DFT results

- amorphous In-Ga-Zn oxide (In:Ga:Zn = 3:1:2), O atom (bonded to 2 In and 1 Ga; 3.13 Å from the defect) at an O vacancy holding one H (charge +1; as H on metal; the missing O was bonded to 1 In and 3 Zn; nearest metals Zn at 2.0 Å, In at 2.1 Å, Zn at 2.4 Å, Zn at 2.5 Å and Zn at 3.4 Å): HSE06 on r2SCAN geometries (remark: such values missed their lab check; a learned potential made the glass) quadrupole coupling C_Q of ¹⁷O 5.64 MHz
- amorphous In-Ga-Zn oxide (In:Ga:Zn = 5:1:3), O atom (bonded to 2 In and 2 Zn; 3.32 Å from the defect) at an O vacancy (charge +2; the missing O was bonded to 1 Ga and 2 Zn; nearest metals Zn at 2.4 Å, Ga at 2.5 Å, Zn at 2.7 Å, Zn at 3.0 Å and Zn at 3.4 Å): LAK on r2SCAN geometries (remark: such values missed their lab check; a learned potential made the glass; includes a lasting rearrangement of the glass) quadrupole coupling C_Q of ¹⁷O -2.27 MHz
- amorphous oxide of In and Zn in the atomic ratio 2:1, O atom (bonded to 2 In and 2 Zn; 2.83 Å from the defect) at an O vacancy holding one H (charge -1; as H on metal; the missing O was bonded to 3 In and 1 Zn; nearest metals Zn at 1.8 Å, In at 1.8 Å, In at 2.2 Å, Zn at 2.9 Å and In at 3.2 Å): LAK on r2SCAN geometries (remark: such values missed their lab check; a learned potential made the glass; it may ionize in a larger cell; metals trap two of the electrons, and in HSE06 such forms are almost never as stable as charge +1) quadrupole coupling C_Q of ¹⁷O -3.08 MHz
- non-crystalline Ga2O3, O atom (bonded to 3 Ga at 1.84 to 2.06 Å), quenched, defect-free, sample ID 2: r2SCAN (remark: such values missed their lab check; a learned potential made the glass) quadrupole coupling C_Q of ¹⁷O 6.27 MHz, field-gradient asymmetry η 0.37
- amorphous oxide of In and Ga in the atomic ratio 3:1, O atom (bonded to 2 In and 1 Ga; 2.48 Å from the defect) at interstitial H (charge -1; as H on metal; nearest metals Ga at 1.7 Å, In at 1.7 Å, Ga at 2.6 Å, In at 2.9 Å and In at 3.4 Å): HSE06 on r2SCAN geometries (remark: such values missed their lab check; a learned potential made the glass; usually not the lowest form at this charge; includes a lasting rearrangement of the glass) quadrupole coupling C_Q of ¹⁷O 5.93 MHz
- amorphous In-Zn oxide (In:Zn = 1:3), O atom (bonded to 1 In and 3 Zn at 2.00 to 2.16 Å), defect-free, quenched sample 1: r2SCAN (remark: such values missed their lab check; a learned potential made the glass; the sign means little, as η is near 1) quadrupole coupling C_Q of ¹⁷O 1.84 MHz, field-gradient asymmetry η 0.97
- amorphous In-Ga-Zn oxide (In:Ga:Zn = 1:4:1), O atom (bonded to 1 In and 2 Ga; 3.78 Å from the defect) at an O vacancy (charge 0; the missing O was bonded to 1 In and 2 Ga; nearest metals Ga at 1.6 Å, Ga at 1.7 Å, In at 2.0 Å, Ga at 3.0 Å and Ga at 3.3 Å): r2SCAN (remark: such values missed their lab check; a learned potential made the glass) quadrupole coupling C_Q of ¹⁷O 5.30 MHz, field-gradient asymmetry η 0.72
- amorphous oxide of Ga and Zn in the atomic ratio 5:1, O atom (bonded to 1 Ga and 3 Zn at 1.85 to 2.08 Å), quenched, defect-free, sample ID 1: r2SCAN (remark: such values missed their lab check; a learned potential made the glass) quadrupole coupling C_Q of ¹⁷O 2.82 MHz, field-gradient asymmetry η 0.76
- amorphous oxide of In and Ga in the atomic ratio 2:1, O atom (bonded to 3 In; 3.70 Å from the defect) at interstitial H (charge +1; as a hydroxyl; nearest metals Ga at 2.4 Å, In at 2.4 Å, Ga at 2.6 Å, Ga at 2.6 Å and In at 2.8 Å): r2SCAN (remark: such values missed their lab check; a learned potential made the glass; includes a lasting rearrangement of the glass) quadrupole coupling C_Q of ¹⁷O 4.37 MHz, field-gradient asymmetry η 0.41
- amorphous multicomponent oxide with In, Ga and Zn cations in a mole ratio of 1:1:4, O atom (bonded to 2 In and 2 Zn; 2.99 Å from the defect) at an O vacancy (charge +2; the missing O was bonded to 1 In, 1 Ga and 2 Zn; nearest metals Ga at 2.0 Å, Zn at 2.1 Å, Zn at 2.6 Å, In at 2.7 Å and Zn at 3.2 Å): HSE06 on r2SCAN geometries (remark: such values missed their lab check; a learned potential made the glass; includes a lasting rearrangement of the glass) quadrupole coupling C_Q of ¹⁷O 4.12 MHz
- underdense amorphous InGaZnO4 of density 5.24 g/cm³, O atom (neighbours Ga at 1.75 Å (which has 3 O), Zn at 1.98 Å (5 O), Zn at 2.01 Å (4 O); 3.06 Å from the defect) at an O vacancy (charge +2; the missing O was bonded to 2 Ga and 1 Zn; nearest metals Ga at 2.3 Å, Ga at 2.8 Å, Zn at 3.4 Å and In at 4.0 Å): HSE06 on r2SCAN geometries (remark: such values missed their lab check; a learned potential made the glass) quadrupole coupling C_Q of ¹⁷O -5.56 MHz, field-gradient asymmetry η 0.77
- amorphous In-Ga-Zn oxide (In:Ga:Zn = 10:1:1), O atom (bonded to 3 In; 2.48 Å from the defect) at interstitial H (charge -1; as H on metal; nearest metals In at 2.0 Å, In at 2.0 Å, In at 2.5 Å, In at 3.0 Å and Zn at 3.1 Å): LAK on r2SCAN geometries (remark: such values missed their lab check; a learned potential made the glass; usually not the lowest form at this charge) quadrupole coupling C_Q of ¹⁷O 6.69 MHz
- amorphous In-Zn oxide (In:Zn = 5:1), O atom (bonded to 3 In; to 4 In without the defect; 3.20 Å from the defect) at interstitial H (charge -1; as H on metal; nearest metals In at 1.9 Å, In at 2.0 Å, In at 2.7 Å, In at 2.9 Å and In at 3.4 Å): r2SCAN (remark: such values missed their lab check; a learned potential made the glass; usually not the lowest form at this charge; includes a lasting rearrangement of the glass) quadrupole coupling C_Q of ¹⁷O 3.79 MHz, field-gradient asymmetry η 0.42
- amorphous multicomponent oxide with In, Ga and Zn cations in a mole ratio of 2:1:1, O atom (bonded to 4 In at 2.15 to 2.45 Å), quenched, defect-free, sample ID 4: r2SCAN (remark: such values missed their lab check; a learned potential made the glass) quadrupole coupling C_Q of ¹⁷O 2.72 MHz, field-gradient asymmetry η 0.58
- amorphous oxide of Ga and Zn in the atomic ratio 1:1, O atom (bonded to 1 Ga and 2 Zn; 2.57 Å from the defect) at an O vacancy (charge 0; the missing O was bonded to 2 Ga and 2 Zn; nearest metals Ga at 1.4 Å, Ga at 1.6 Å, Zn at 2.3 Å, Zn at 2.8 Å and Zn at 2.9 Å): HSE06 on r2SCAN geometries (remark: such values missed their lab check; a learned potential made the glass) quadrupole coupling C_Q of ¹⁷O 5.63 MHz
- amorphous In-Ga-Zn oxide (In:Ga:Zn = 4:1:1), O atom (bonded to 3 In and 1 Zn at 2.09 to 2.40 Å), defect-free, quenched sample 2: r2SCAN with semicore states (remark: such values missed their lab check; a learned potential made the glass) quadrupole coupling C_Q of ¹⁷O 3.16 MHz